Simulation summary

[r2SCAN+rVV10] bare W(110) surface, trimethylaluminium adsorbed on a full inhibitor layer of acetic acid (bound by AcOH → C2H3O2* + ½ H2; 7.4 per nm²), less one molecule per cell,, 1.48 nm² of surface per supercell (remark: a better pose may have been missed; the inhibitors move aside, over an unknown barrier): shortest carbon–tungsten distance, from the molecule to the surface = 2.67 Å, minimum interatomic distance between Al of the adsorbed molecule and O of the inhibitor layer = 1.94 Å, Al height of the precursor above the pristine layer's top heavy atom = -0.3 Å, adsorbate net charge from Bader analysis = 0.10 e